Q: What does r2SCAN+rVV10 give for ZrAt₂Cl [Cmcm]?
A: The wavelength (dip in reflectance) is 710 nm and the reflectance (dip in reflectance) is 13 %.

Task: estimate the r2SCAN result for Sc₃CNS [P-3m1].
Answer: wavelength (dip in reflectance) 420 nm and reflectance (dip in reflectance) 25 %

Task: estimate the r2SCAN result for Ag₄Se₂F [Cmcm].
Answer: wavelength (dip in reflectance) 600 nm and reflectance (dip in reflectance) 19 %

Task: estimate the r2SCAN result for La₂FeCuC [P4/mmm].
Answer: wavelength (dip in reflectance) 600 nm and reflectance (dip in reflectance) 48 %

Q: What does r2SCAN give for MgHg [Pm-3m]?
A: The wavelength (dip in reflectance) is 430 nm and the reflectance (dip in reflectance) is 59 %.

Q: What does r2SCAN give for Zn₄As₂P [Fd-3m]?
A: The wavelength (dip in reflectance) is 600 nm and the reflectance (dip in reflectance) is 26 %.

Task: estimate the r2SCAN result for Ca₂YMgSe₄ [P2/m].
Answer: wavelength (dip in reflectance) 720 nm and reflectance (dip in reflectance) 4 %

Task: estimate the r2SCAN result for MnRhZn₂ [Fm-3m].
Answer: wavelength (dip in reflectance) 600 nm and reflectance (dip in reflectance) 55 %

Q: What does r2SCAN give for PrNi2Si2 [I4/mmm]?
A: The wavelength (dip in reflectance) is 550 nm and the reflectance (dip in reflectance) is 33 %.

Q: What does r2SCAN give for Zr₃C [R-3m]?
A: The wavelength (dip in reflectance) is 600 nm and the reflectance (dip in reflectance) is 36 %.

Q: What does r2SCAN give for Na2CoTe2F [P-3m1]?
A: The wavelength (dip in reflectance) is 420 nm and the reflectance (dip in reflectance) is 23 %.

Q: What does r2SCAN give for inverse Heusler Mn₂RhGa [F-43m]?
A: The wavelength (dip in reflectance) is 550 nm and the reflectance (dip in reflectance) is 42 %.

Q: What does r2SCAN give for La₇Ag [Fm-3m]?
A: The wavelength (dip in reflectance) is 610 nm and the reflectance (dip in reflectance) is 72 %.

Q: What does r2SCAN give for SrLaAg₂Ge₂ [P-3m1]?
A: The wavelength (dip in reflectance) is 660 nm and the reflectance (dip in reflectance) is 50 %.

Q: What does r2SCAN give for HfTiW [Imma]?
A: The wavelength (dip in reflectance) is 660 nm and the reflectance (dip in reflectance) is 53 %.

Task: estimate the r2SCAN result for Mg₄CuAu₂ [R-3m].
Answer: wavelength (dip in reflectance) 500 nm and reflectance (dip in reflectance) 63 %

Task: estimate the r2SCAN result for LaPdCd [P-62m].
Answer: wavelength (dip in reflectance) 460 nm and reflectance (dip in reflectance) 40 %

Task: estimate the r2SCAN result for Sc₆P₂TeSe₃ [C2/m].
Answer: wavelength (dip in reflectance) 580 nm and reflectance (dip in reflectance) 20 %

Q: What does r2SCAN give for Ca₂HfNbN₄ [P2/m]?
A: The wavelength (dip in reflectance) is 740 nm and the reflectance (dip in reflectance) is 6 %.

Q: What does r2SCAN give for TiNiAuZn [F-43m]?
A: The wavelength (dip in reflectance) is 500 nm and the reflectance (dip in reflectance) is 46 %.

Q: What does r2SCAN give for SrGa₂Si₂ [P-3m1]?
A: The wavelength (dip in reflectance) is 570 nm and the reflectance (dip in reflectance) is 43 %.

Task: estimate the r2SCAN+rVV10 result for BaZrAs₂ [R3m].
Answer: wavelength (dip in reflectance) 540 nm and reflectance (dip in reflectance) 28 %

Q: What does r2SCAN give for Y₂Cu₇Al₃ [P2/m]?
A: The wavelength (dip in reflectance) is 470 nm and the reflectance (dip in reflectance) is 37 %.

Task: estimate the r2SCAN result for TaCu3Zn2 [P4/mmm].
Answer: wavelength (dip in reflectance) 500 nm and reflectance (dip in reflectance) 31 %